Computed values

We ran PBEsol+U+V (U and V by linear response) on Mn$_2$Fe$_3$VO$_8$ in C2/m (element: Mn) and found that its maximum atomic moment m$_{max}$ within PBEsol+U+V is 4.14 μ_B.
When MgFe2F6 in C2/m (element: Fe) is calculated with PBEsol+U+V (U and V by linear response), the maximum atomic moment m$_{max}$ within PBEsol+U+V is 3.44 μ_B.